Sr$_3$As$_2$S$_6$ [C2/c] by DFT-r2SCAN → electron density-of-states effective mass 0.83 m₀, DOS effective mass m$_d$* for holes 0.88 m₀, minimum energy separation to the next conduction band for states near the CBM 0.12 eV, electron effective mass in the lightest direction 0.49 m₀, largest principal value of the conduction-band effective mass tensor 1.34 m₀, energy of the lowest opposite-spin conduction state above the conduction band minimum 0.00 eV
NaBiTi$_2$O$_6$ [I4mm] by DFT-r2SCAN → electron density-of-states effective mass 3.38 m₀, DOS effective mass m$_d$* for holes 4.15 m₀, minimum energy separation to the next conduction band for states near the CBM 0.06 eV, electron effective mass in the lightest direction 0.78 m₀, energy of the lowest opposite-spin conduction state above the conduction band minimum 0.00 eV, vertical energy gap from the conduction band edge to the next band up 1.35 eV
K$_4$Bi$_2$Si$_2$O$_7$(CO$_3$)$_2$ [R$\bar{3}$m] by r²SCAN+rVV10 → electron density-of-states effective mass 1.65 m₀, DOS effective mass m$_d$* for holes 3.50 m₀, minimum energy separation to the next conduction band for states near the CBM 0.25 eV, electron effective mass in the lightest direction 0.79 m₀, largest principal value of the conduction-band effective mass tensor 0.92 m₀, energy of the lowest opposite-spin conduction state above the conduction band minimum 0.00 eV
Mg3ZnS4 [Pmn21] by DFT-r2SCAN → electron density-of-states effective mass 0.27 m₀, DOS effective mass m$_d$* for holes 2.02 m₀, minimum energy separation to the next conduction band for states near the CBM 0.88 eV, electron effective mass in the lightest direction 0.26 m₀, largest principal value of the conduction-band effective mass tensor 0.29 m₀, energy of the lowest opposite-spin conduction state above the conduction band minimum 0.00 eV
Sn$_3$(SO$_4$)$_2$(SeO$_4$)$_4$ [P$\bar{1}$] by r²SCAN+rVV10 → electron density-of-states effective mass 0.59 m₀, DOS effective mass m$_d$* for holes 12.30 m₀, minimum energy separation to the next conduction band for states near the CBM 1.41 eV, electron effective mass in the lightest direction 0.60 m₀, largest principal value of the conduction-band effective mass tensor 0.63 m₀, energy of the lowest opposite-spin conduction state above the conduction band minimum 0.00 eV
LaAgO$_2$ [R$\bar{3}$m] by r²SCAN, without spin-orbit coupling, at 300 K → electron density-of-states effective mass 0.82 m₀, DOS effective mass m$_d$* for holes 17.98 m₀
InGeAsO$_6$ [P321] by r²SCAN+rVV10 → electron density-of-states effective mass 0.25 m₀, DOS effective mass m$_d$* for holes 9.68 m₀, minimum energy separation to the next conduction band for states near the CBM 2.60 eV, electron effective mass in the lightest direction 0.25 m₀, largest principal value of the conduction-band effective mass tensor 0.27 m₀, energy of the lowest opposite-spin conduction state above the conduction band minimum 0.00 eV
GeSi$_2$O$_6$ [C2/c] by r²SCAN+rVV10 → electron density-of-states effective mass 0.54 m₀, DOS effective mass m$_d$* for holes 2.82 m₀, minimum energy separation to the next conduction band for states near the CBM 2.07 eV, electron effective mass in the lightest direction 0.49 m₀, largest principal value of the conduction-band effective mass tensor 0.61 m₀, energy of the lowest opposite-spin conduction state above the conduction band minimum 0.00 eV
Ag$_3$InF$_6$ [R3] by r²SCAN+rVV10 → electron density-of-states effective mass 0.45 m₀, DOS effective mass m$_d$* for holes 13.55 m₀, minimum energy separation to the next conduction band for states near the CBM 4.62 eV, electron effective mass in the lightest direction 0.42 m₀, largest principal value of the conduction-band effective mass tensor 0.53 m₀, energy of the lowest opposite-spin conduction state above the conduction band minimum 0.00 eV
BaPbS$_2$ [R$\bar{3}$m] by r²SCAN+rVV10, without spin-orbit coupling, at 300 K → electron density-of-states effective mass 0.36 m₀, DOS effective mass m$_d$* for holes 1.30 m₀
GaBrCl2 [Fddd] by r²SCAN+rVV10 → electron density-of-states effective mass 2.88 m₀, DOS effective mass m$_d$* for holes 2.42 m₀, minimum energy separation to the next conduction band for states near the CBM 0.00 eV, electron effective mass in the lightest direction 0.95 m₀, largest principal value of the conduction-band effective mass tensor 5.86 m₀, energy of the lowest opposite-spin conduction state above the conduction band minimum 0.00 eV
BaO [P6$_3$/mmc] by DFT-r2SCAN → electron density-of-states effective mass 1.41 m₀, DOS effective mass m$_d$* for holes 3.06 m₀, minimum energy separation to the next conduction band for states near the CBM 0.60 eV, electron effective mass in the lightest direction 0.58 m₀, largest principal value of the conduction-band effective mass tensor 0.65 m₀, energy of the lowest opposite-spin conduction state above the conduction band minimum 0.00 eV; vs expt.: BaO (phase not stated): electron mass 0.86 m_e (500 to 700 K, polaron, Hall mobility)
tetragonal inverse spinel Zn$_2$GeO$_4$ by r²SCAN+rVV10 → electron density-of-states effective mass 0.27 m₀, DOS effective mass m$_d$* for holes 7.27 m₀, minimum energy separation to the next conduction band for states near the CBM 2.73 eV, electron effective mass in the lightest direction 0.27 m₀, largest principal value of the conduction-band effective mass tensor 0.28 m₀, energy of the lowest opposite-spin conduction state above the conduction band minimum 0.00 eV
Bi(SO$_3$)F [P2$_1$/m] by r²SCAN+rVV10 → electron density-of-states effective mass 2.13 m₀, DOS effective mass m$_d$* for holes 3.87 m₀, minimum energy separation to the next conduction band for states near the CBM 0.07 eV, electron effective mass in the lightest direction 0.48 m₀, largest principal value of the conduction-band effective mass tensor 2.83 m₀, energy of the lowest opposite-spin conduction state above the conduction band minimum 0.00 eV